Task: estimate the HSE06 result for the complex formed by the O self-interstitial and the O self-interstitial in alpha-aluminium oxide (charge +1, spin 1/2, about C1 symmetry, nucleus: Al with 6 O at 1.77 to 1.98 Å, 1.77 Å from the atom with the most spin) (remark: the isotropic part lacks core polarization).
Answer: ²⁷Al Fermi contact coupling A_iso -20.0 MHz and ²⁷Al anisotropic hyperfine constant b (A∥ = a + 2b) 1.33 MHz

Q: What does DD-PBE0 on HSE06 geometries give for Al on N's site in wurtzite AlN (P63mc) (charge +3, spin 1/2, about C1 symmetry, nucleus: Al with 3 N at 1.79 to 1.94 Å and 1 Al at 2.31 Å, 2.31 Å from the atom with the most spin) (remark: this charge is never the stable one; the isotropic part lacks core polarization)?
A: The ²⁷Al Fermi contact coupling A_iso is 111 MHz and the ²⁷Al anisotropic hyperfine constant b (A∥ = a + 2b) is 22.8 MHz.